Simulation summary

Within PBE+D3(BJ), a chlorine substitutional on sulfur in 2H-tantalum(IV) sulfide (doped with 25% chlorine) (remark: doubtful) is found to have a DOS near E_F (about ±0.4 eV) of 0.358 states/eV per atom. Within PBE, the neutral nitrogen interstitial in CoGeTi [P31m] (periodic cell with 27 atoms) is found to have a maximum atomic displacement in the host lattice of 0.268 Å. Within r2SCAN, Ag6KSe4Tl [Cm] is found to have an average distance from K to its 18 nearest neighbors of 3.847 Å and an average distance from Tl to its 18 nearest neighbors of 3.831 Å. Within r2SCAN, the (100) surface plane of C2NbTa [C2/m] (17.8 Å thick layer) is found to have a work function Φ of 3.6 eV. Within PBEsol, Br5ClCs2Te [I4mm] is found to have a ΔE_f of -1.3 eV atom⁻¹. Mo4Ge5Si3 [Pm] was studied in PBEsol, where its DOS near E_F (about ±0.4 eV) equals 0.129 states/eV per atom. Within r2SCAN, Al2As4Ga2InP [Cm] (remark: doubtful: it includes the strain energy of another functional's geometry) is found to have a mixing energy relative to In3Al2PAs4 and Ga3Al2PAs4 in the Cm structure of 7.944 meV per atom. GePt2Si [Pmc2_1] was studied in AM05, where its computed band gap equals 0.0 eV. Within MS2, a lead substitutional on lithium in ilmenite LN (1 of 8 replaced) is found to have a net spin magnetization integrated over the cell of 1 μB and a maximum spin magnetic moment on a single atom of 0.434 μB. The (110) surface of NiCu5 [P4/mmm] (7.1 Å film) was studied in rSCAN (remark: doubtful: it includes the strain energy of another functional's geometry), where its specific surface energy equals 1.8 J/m^2. Within PBE, the (100) surface plane of BaNiS2 [P4/nmm] (4.4 Å thick layer) is found to have a nearest-neighbor distance averaged over all atoms of 2.415 Å, a geometric slab thickness excluding atomic radii of 2.252 Å and a minimum interatomic distance of 2.218 Å. Within PBEsol, Al3Pd2Pt2Zn [Fmm2] is found to have an atomic volume of 14 Å3/atom.